Compound	Symmetry	System	Theory	Remark	Result
Fe$_{3}$CoNi$_{2}$	C2/m	(001) in-plane biaxial strain of +3%	EAM (force field)	-	ΔE vs. the undeformed cell -1.062 meV/atom; mean biaxial stress (tension positive) -1.899 GPa
In2AlAsSb2	Imm2	-1.5% biaxial strain in the (001) plane	DFT (LDA)	-	ΔE vs. the undeformed cell 3.257 meV/atom; mean biaxial stress (tension positive) -1.193 GPa
SrCaF4	R-3m	+1.5% biaxial strain in the (0001) plane	PET-OMAD-S (machine-learned potential)	-	ΔE vs. the undeformed cell 2.475 meV/atom; mean biaxial stress (tension positive) 1.761 GPa
silver aluminum sulfide	P3m1	+2% strain applied along the [1$\bar{1}$00] axis	DFT-PBEsol	-	ΔE vs. the undeformed cell 2.245 meV/atom; applied uniaxial stress (σ > 0 for tension) 1.974 GPa
gamma-TiCu	-	+1% biaxial strain parallel to (100), zero out-of-plane strain	WC	doubtful: it includes the strain energy of another functional's geometry	ΔE vs. the undeformed cell 3.109 meV/atom
Ge$_{3}$Si$_{3}$N$_{8}$	P$\bar{6}$	(0001) in-plane biaxial strain of -1%	PET-OMat-S (machine-learned potential)	-	ΔE vs. the undeformed cell 3.263 meV/atom; mean biaxial stress (tension positive) -4.538 GPa
Sc$_{3}$Co$_{2}$Ge$_{3}$	Cmcm	(001) in-plane biaxial strain of +2%	MACE-MPA-0 (machine-learned potential)	-	ΔE vs. the undeformed cell 7.099 meV/atom; mean biaxial stress (tension positive) 3.358 GPa
AlGaZnO$_{4}$	R3m	-3% strain applied along the [11$\bar{2}$0] axis	PET-OMat-S (machine-learned potential)	-	ΔE vs. the undeformed cell 4.130 meV/atom; applied uniaxial stress (σ > 0 for tension) -4.123 GPa
GaAlPAs	Pmm2	-0.8% strain applied along the [010] axis	GFN1-xTB (tight binding)	-	ΔE vs. the undeformed cell 0.407 meV/atom; applied uniaxial stress (σ > 0 for tension) -0.748 GPa
MoSSe	P-6m2	-2.4% biaxial strain in the (0001) plane, other dimensions held	PBE+D3(BJ)	-	ΔE vs. the undeformed cell 18.46 meV/atom; mean biaxial stress (tension positive) -6.799 GPa
HfZr2TiO8	C222	+1.2% biaxial strain in the (001) plane	DFT-PBEsol	-	ΔE vs. the undeformed cell 2.012 meV/atom; mean biaxial stress (tension positive) 2.170 GPa
Ge$_{2}$BiSb$_{3}$Te$_{8}$	-	2D sheet, isotropic in-plane strain of +1.5%	DFT-r2SCAN	-	ΔE vs. the undeformed cell 3.275 meV/atom; average in-plane stress (tensile positive) 1.609 N/m
antimony trisulfide	-	2D sheet, isotropic in-plane strain of +1%	DFT-PBE	-	ΔE vs. the undeformed cell 0.459 meV/atom; average in-plane stress (tensile positive) 0.472 N/m
Cu3Al	Pmmn	-3% biaxial strain in the (001) plane	DFT-r2SCAN	doubtful	ΔE vs. the undeformed cell 18.31 meV/atom
Si$_{5}$GeN$_{8}$	Pm	(100) in-plane biaxial strain of -0.8%	SevenNet-l3i5 (machine-learned potential)	-	ΔE vs. the undeformed cell 1.883 meV/atom; mean biaxial stress (tension positive) -3.438 GPa
NaCuHfSe$_{3}$	Pnma	+1.2% strain applied along the [001] axis	PET-OMat-S (machine-learned potential)	-	ΔE vs. the undeformed cell 0.759 meV/atom; applied uniaxial stress (σ > 0 for tension) 0.907 GPa